Computed values

When In4GeS4 (Pa-3) is calculated with r2SCAN meta-GGA, the depth of the self-trapped hole's level is 0.42 eV and the hole self-trapping energy is 0.01 eV.